First-principles data

1. LiIrB (space group Fddd): r2SCAN meta-GGA net magnetic moment 0.00 μB/atom
2. pyrochlore Er2V2O7: r2SCAN meta-GGA (remark: 4f moments left out) net magnetic moment 0.18 μB/atom
3. NaSbS2 (space group C2/m): r2SCAN meta-GGA net magnetic moment 0.00 μB/atom
4. Hf4PtAg (space group P4/mmm): r2SCAN+rVV10 net magnetic moment 0.00 μB/atom